{"formula": "gaseous BMe2(OPh)", "case": "name: dimethyl(phenoxy)borane", "xc": "ωB97X-D3(BJ)", "B partial atomic charge (Hirshfeld) [e]": 0.23, "Hirshfeld partial charge on each Me ligand [e]": -0.06, "Hirshfeld charge on the phenoxo ligand [e]": -0.10}